Within PET-OMAD-S (machine-learned potential), V_Ti⁰ (next to 2 C and 4 N) in Ti5CN4 in C2/m (30 atoms per supercell, pure elements as reference) is found to have an E_f of 4.9 eV.